First-principles data

gas-phase reaction Si(NH2)2(NMe2)2 → Si(NH2)(NMe2)2 + NH2 by PBE0-D3(BJ) (remark: not checked against measurements) => enthalpy of bond dissociation at 298 K 446.9 kJ/mol, reaction entropy change at 298 K, 1 bar 195 J/(mol K)
gaseous Si(NH2)4, name: tetraaminosilane by ωB97X-D3(BJ) => center–ligand internuclear distance R(Si–N) 1.720 Å, N-Si-N bond angle (min.) 103 °, max. bond angle N-Si-N 124 °
an O vacancy near the interface of amorphous ZrO2 on amorphous SiO2, 0.3 Å into the amorphous ZrO2 from interface 1, total charge +2, reaction: H in the O vacancy + H on a nearby anion → the vacancy + H2 by HISS + transition-state theory with a kT/h prefactor (remark: one path at one site in one model; the reactants have a lower arrangement; not checked against measurements) => log10 of the forward rate constant (s⁻¹) from the ZPE-corrected barrier at 125 °C -10.1, log10 of the forward rate constant (s⁻¹) from the ZPE-corrected barrier at 400 °C -0.5
wurtzite Al0.75Sc0.25N with 2.08% In on the cation sublattice, stress-free, one quasi-random Al35Sc12InN48 cell, lowest unconstrained path found for polarization reversal in 48 formula units by r²SCAN+rVV10 (remark: not checked against measurements) => switching barrier E_b 78.2 meV per formula unit
process Br2 + Ga(OH)2(SbH2)(H2O) → SbH2Br + GaBr(OH)2(H2O) in the aqueous phase, undissociated molecules at 1 mol/L in pure water, no explicit solvent by LC-ωPBE-D3(BJ)/SMD//B3LYP-D4 (remark: checked against only a few measurements) => free-energy change ΔG from reactants to products at 25 °C -262.5 kJ/mol
gas-phase reaction CoCl2 → CoCl + Cl by r²SCAN+rVV10//PBE0-D3(BJ) => reaction enthalpy at 298 K 426.4 kJ/mol
In(OH)2⁺ + Cl + 2e⁻ channel in electron ionization of gaseous InCl(OH)2 by ωB97M-V//ωB97X-D3(BJ) (remark: not checked against measurements) => thermodynamic energy threshold E_thr at 0 K 11.48 eV
gas-phase dissociative electron attachment e⁻ + RhCp(CO)(py) → RhCp(CO)⁻ + pyridine, py: pyridine by B2GP-PLYP-D3(BJ)//ωB97X-D3(BJ) (remark: not checked against measurements) => thermodynamic energy threshold E_thr at 0 K 0.01 eV
bare tungsten(110), (dimethylamino)dimethyl(octyl)silane adsorbed, 1.48 nm² cell by optB88-vdW//r²SCAN+rVV10 (remark: not checked against measurements; crowded by its periodic images) => molecular adsorption energy (negative if bound) -2.06 eV
amorphous In-Zn oxide (In:Zn = 1:2), Zn atom (neighbours O at 1.89, 1.93 and 1.97 Å; nearest metal Zn at 2.81 Å; 2.72 Å from the defect) at an O vacancy (charge +2; the missing O was bonded to 1 In and 3 Zn; nearest metals Zn at 2.0 Å, Zn at 2.2 Å, In at 2.4 Å, Zn at 2.7 Å and Zn at 3.3 Å) by r²SCAN (remark: such values missed their lab check; a learned potential made the glass; includes a lasting rearrangement of the glass) => ⁶⁷Zn quadrupolar coupling constant C_Q 48.1 MHz, quadrupolar asymmetry 0.51
o-HfO2 (Pca2₁, polar) with 3.12% of O sites vacant and uncompensated, (001) film at -2% biaxial strain, Hf32O62 cell, single domain, axis 1 the long one and 3 along the polarization as counted from fluorite by r²SCAN+rVV10 (remark: not checked against measurements) => C11 467 GPa, C22 410 GPa, C33 412 GPa, C23 147 GPa, C13 143 GPa, C12 203 GPa
amorphous SiO2 (OH/Si = 1/6, modeled as Si36O75H6), reaction Si-O + H2O → Si-OH + H-O of one molecule with one Si-O bond, at one 1.61 Å bond picked as typical, with the attacked Si bonded to 4 O, and the leaving O to 2 Si at an angle of 171° to the bond by r²SCAN+rVV10 (remark: the glass is a bond-switching model; rough, as the saddle's unstable mode wasn't resolved) => zero-point correction to E_TS, with the free gas and the empty glass as reference 0.08 eV
an O vacancy in amorphous Ga-Zn oxide (Ga:Zn = 1:2), 156-atom sample no. 5 by HSE06 (remark: a learned potential made the glass; not checked against measurements; the RPA puts such levels lower in energy) => +2/0 transition level depth below the conduction band edge, from the global-minimum site of each charge state 0.18 eV
a-MoO3 with 4.1 OH/nm² (Mo native oxide model), HfCl4 adsorbed on a full inhibitor layer of acetic acid (bound by AcOH + OH* → C2H3O2* + H2O; 4.1 per nm²), less one molecule per cell,, 1.46 nm² cell, gas at 10 Pa by transition-state theory on HSE06-D3(BJ)//r²SCAN+rVV10 (remark: not checked against measurements; a better pose may have been missed; a structure isn't fully relaxed; one patch of a glass that a learned potential made; the reference layer relaxed to a lower form; with estimated vibrations) => common logarithm of the fraction of sites occupied by the intact molecule at equilibrium at 250 °C, disregarding reactions -2.3
antiferrodistortive SrTiO3, vacancy-vacancy pair (V_{O}–V_{Sr}), charge +1, spin 1/2, on the O site with 4 Sr and 2 Ti at a mean 2.49 Å, about C1 symmetry, nucleus: Sr with 11 O at 2.58 to 2.82 Å, 2.58 Å from the atom with the most spin by r²SCAN on HSE06 geometries (remark: this charge is never the stable one; some of the distortion may be the host's own) => C_Q(⁸⁷Sr) -24.0 MHz, net unpaired spin inside the atomic Voronoi polyhedron -0.003 electrons
non-crystalline In–Ga–Zn oxide with [In]:[Ga]:[Zn] = 1:1:2, O atom (bonded to 2 In and 1 Zn; to 2 In and 2 Zn without the defect; 3.03 Å from the defect) at interstitial H (charge -1; as a hydroxyl; nearest metals In at 2.5 Å, In at 2.6 Å, In at 2.8 Å, Zn at 2.8 Å and Ga at 3.0 Å) by r²SCAN (remark: not checked against measurements; a learned potential made the glass; metals trap two of the electrons, and in HSE06 such forms are almost never as stable as charge +1; includes a lasting rearrangement of the glass; without the cell's charged background, about 0.2 eV higher per unit of positive charge; with the core hole its sign may differ) => O 1s binding energy shift in the initial-state approximation, relative to the O mean in the pristine film -0.67 eV, initial-state contribution to the O 1s binding energy shift, referenced to the same atom with no defect present -0.02 eV
gaseous EtPO3H2, name: ethylphosphonic acid by ωB97X-D3(BJ) => zero-point energy correction 2.744 eV
fragmentation of gaseous GeH3(NH2) into GeH3 and NH2⁻ upon electron capture by PBE0-D3(BJ)//ωB97X-D3(BJ) (remark: not checked against measurements) => thermodynamic energy threshold E_thr at 0 K 2.89 eV
organosilicate glass (SiCOH) with one methyl group to three Si (modelled as Si30C10O55H30), one CO2 molecule, at one cell's bottleneck, centred 2.36 Å from the nearest atom of the undisturbed glass, closest contact O to H 2.35 Å by r²SCAN+rVV10 (remark: the glass is a bond-switching model; one of the path's saddles is unconfirmed, so the barrier may be too low) => length of the jump through the saddle point 3.3 Å, maximum net host-atom displacement Δr_max for the jump 1.3 Å, single-jump E_a from the less stable side (coarser settings) 0.33 eV, E_TS − E(deeper site) for that single hop at coarser settings 0.40 eV
Co80Si20 (amorphous), melt-quenched, begun with parallel moments, atoms at rest by LDA + Kubo-Greenwood on PBEsol geometries (remark: the same calculation in PBEsol missed its lab check on glasses; a learned potential made the glass) => residual resistivity of one spin channel alone (spin parallel to the starting moments) 160 μΩ cm, residual resistivity of one spin channel alone (spin antiparallel to the starting moments) 250 μΩ cm
3-atom Ir cluster on bare Ti-terminated TiN(111), lowest form found, unreacted with the surface by r²SCAN+rVV10 (remark: this method missed its lab check; the program warned about an electronic state; the slab's magnetism may be an artefact) => binding energy per atom relative to isolated adatoms (positive = bound) 0.10 eV, E_(N−1) + E_1 − E_N (adsorbed clusters and isolated adatom) 0.24 eV
CNH2 adsorbed at the Al-terminated γ-TiAl(110) surface by rev-vdW-DF2 => shortest C-Al distance (adsorbate C, surface Al) 2.09 Å, shortest C-Ti distance (adsorbate C, surface Ti) 2.09 Å, shortest N-Al distance (adsorbate N, surface Al) 2.04 Å, d(C–N) in the adsorbate 1.48 Å, d(N–H) in the adsorbate 1.03 Å
reactant complex of the gas-phase reaction Hf(CH3O)(MeCp)2(CH3) + Si(OH)(NH2)3 → Hf(OSi(NH2)3)(CH3O)(MeCp)2 + CH4, singlet; second reactant: a molecular model of a silanol on nitride; surface modeled: silicon nitride by ωB97X-D3(BJ) => r_Hf–C (bond cleaved in the reaction) 2.27 Å, Mayer bond order of the reaction's scissile Hf–C bond 1.08, r_H–O (bond cleaved in the reaction) 0.98 Å, Mayer bond order of the reaction's scissile H–O bond 0.84, r(Hf–O) for the bond made in the reaction 3.91 Å, Mayer bond order for the hafnium–oxygen bond established in the course of the reaction 0.05
Sb substituting for one Pt atom at a depth of 2.3 Å in Pt(111) by BEEF-vdW on rescaled rev-vdW-DF2 geometries (remark: the same calculation in rev-vdW-DF2 missed its lab check on pure metals) => E_form(Sb_Pt) with respect to SbH3(g) − 3/2 H2(g) and solid Pt -2.40 eV, E_segr from a like site at 4.6 Å depth to this site (negative if exothermic) -0.28 eV
clean Si0.5Ge0.5(001)-(2×1) surface of a layer commensurate with the silicon lattice (−2.0% in-plane strain), reaction BH3(g) → BH2* + H* (dissociative adsorption) at the two atoms of one dimer (bare Ge and bare Ge), 2.36 nm² cell by RPBE//r²SCAN+rVV10 (remark: not checked against measurements; one random arrangement of the alloy) => precursor-state adsorption energy before reaction (negative = bound) -0.86 eV, energy change on going from the separated reactants to the product -0.78 eV
gas-phase dissociative ionization e⁻ + C6H5F → Ph + F⁺ + 2 e⁻, parent molecule: fluorobenzene by B2GP-PLYP-D3(BJ)//ωB97X-D3(BJ) (remark: this method's mean absolute error is over its lab check's limit) => thermodynamic energy threshold E_thr at 0 K 22.78 eV
4H-SiC [P63mc], F on C's site, in its lowest form at each charge by HSE06 (remark: not checked against measurements) => (0/+1) donor level above the valence band 2.89 eV, pressure coefficient of the (+1/0) transition level relative to the valence band maximum 10 meV/GPa, pressure dependence of the (+1/0) level depth below E_C, d(E_C − E_T)/dP -8 meV/GPa
gas-phase dissociation W(iPr)Cl5 → WCl5 + iPr by PBE0-D3(BJ)//ωB97X-D3(BJ) (remark: not checked against measurements) => dissociation energy at 0 K 0.76 eV
aqueous [Co(HO2)(H2O)5]⁺ ion, octahedral, quartet, ligand bound by 1 O, protonated at O; ligand, in any protonation state: peroxide by B3LYP-D4/C-PCM with no outer waters => harmonic wavenumber of the highest-frequency mode 3831 cm-1
β-Si3N4(0001) substrate with reactive-site densities of 6.0 NH2/nm² and 6.0 NH/nm², reaction N-ZrCl3* + NH3 → N-ZrCl2(NH2)* + HCl (co-reactant's ligand exchange; following N-H* + ZrCl4 → N-ZrCl3* + HCl; the grafted Zr is bonded to one N and three NH2 of the surface), 1.50 nm² cell by transition-state theory on ωB97M-V//r²SCAN+rVV10 (remark: r2SCAN+rVV10 missed its lab check on barriers; the products lie above the transition state; the saddle may be that of another motion) => decadic logarithm of the rate per available site in 1/s, from the gas phase over the barrier, at 1 Torr and 100 °C -7.8, decadic logarithm of the rate per available site in 1/s, from the gas phase over the barrier, at 1 Torr and 200 °C -5.4, decadic logarithm of the rate per available site in 1/s, from the gas phase over the barrier, at 1 Torr and 300 °C -3.8, decadic logarithm of the rate per available site in 1/s, from the gas phase over the barrier, at 1 Torr and 400 °C -2.6, lg(k/s⁻¹), adsorbed state → TS, at 100 °C -4.3, lg(k/s⁻¹), adsorbed state → TS, at 200 °C -0.7
gaseous PtO(OH), name: hydroxooxoplatinum by CCSD(T)//ωB97X-D3(BJ) (remark: not checked against measurements; spin-contaminated) => VIE 10.54 eV, adiabatic ionization energy 9.49 eV, vertical EA 2.27 eV, EA_ad 2.79 eV
MoO2Cl2* + AlH2* → AlH2Cl* + MoO2Cl* on Mo(110) by RPBE//rev-vdW-DF2 (remark: this method puts whole depositions too far uphill) => reaction energy at infinite separation of the adsorbed species -0.56 eV